r2SCAN meta-GGA predicts that Sc on BP(001) has an interface energy of -1.59 J/m². r2SCAN meta-GGA predicts that an AuGa2 contact on CdSe(000-1) has an interface energy of 0.275 J/m². r2SCAN meta-GGA predicts that a TiGe2 contact on Si(001) has an interface energy of 1.01 J/m². r2SCAN meta-GGA predicts that a HfN contact on SiGe(110) has an interface energy of 1.37 J/m². r2SCAN meta-GGA gives a Tb contact on CdSe(10-10) an interface energy of -3.11 J/m². r2SCAN meta-GGA gives a SrSi contact on Si(111) an interface energy of 0.494 J/m². r2SCAN meta-GGA predicts that a MoSi2 contact on InAs(110) has an interface energy of 1.87 J/m². r2SCAN meta-GGA gives Ru2Si on Si(110) an interface energy of -0.158 J/m². r2SCAN meta-GGA predicts that ZrSi2 on Si(001) has an interface energy of 0.968 J/m². r2SCAN meta-GGA predicts that PdSi on Si(001) has an interface energy of 1.03 J/m². r2SCAN meta-GGA gives SrGe on Ge(001) an interface energy of 0.326 J/m². r2SCAN meta-GGA gives a Ru contact on Si(001) an interface energy of -0.498 J/m². r2SCAN meta-GGA gives a ScSi contact on InP(001) an interface energy of -1.20 J/m². r2SCAN meta-GGA predicts that Al on GaP(001) has an interface energy of 0.339 J/m². r2SCAN meta-GGA gives a TaSi2 contact on GaP(110) an interface energy of 1.54 J/m². r2SCAN meta-GGA predicts that a TiAl contact on CdS(000-1) has an interface energy of -0.0946 J/m². r2SCAN meta-GGA predicts that the Cu/Pb interface has an interface energy of 0.447 J/m² and a work of separation of 1.42 J/m². r2SCAN meta-GGA gives a NiSi2 contact on GaP(001) an interface energy of 0.370 J/m². r2SCAN meta-GGA predicts that an Ir contact on Ga2AsSb(110) has an interface energy of 0.785 J/m². r2SCAN meta-GGA predicts that a Be contact on BAs(110) has an interface energy of 1.82 J/m². r2SCAN meta-GGA predicts that a PdGe contact on Si(111) has an interface energy of 0.365 J/m². r2SCAN meta-GGA gives a CaSi contact on Si(110), with As segregation an interface energy of 0.352 J/m². r2SCAN meta-GGA gives an α-FeSi2 contact on GaP(001) an interface energy of 1.36 J/m². r2SCAN meta-GGA predicts that a Dy contact on BP(110) has an interface energy of -1.92 J/m².